First-principles data

* zincblende InP, P$_{In}$–N$_{P}$ center, charge +1, spin 1/2, about C3v symmetry, nucleus: In with 4 P at 2.54 to 2.61 Å, 7.05 Å from the atom with the most spin, mean of 3 alike: DD-PBE0 on HSE06 geometries (remark: this charge is never the stable one; the isotropic part lacks core polarization) A$_{iso}$(¹¹⁵In) 16.8 MHz, ¹¹⁵In dipolar hyperfine coupling T (A∥ = A$_{iso}$ + 2T) 2.39 MHz
* zincblende AlP, H$_{P}$ defect, net charge +2, off-centre H in the optimised geometry: r2SCAN + T-matrix (remark: not checked against measurements; the defect's scattering is probably a little low; a charged defect's resonance can depend on the cell's size) lowest resonance frequency of phonon scattering from scattering phase shifts, sharp and broad resonances alike 6.8 THz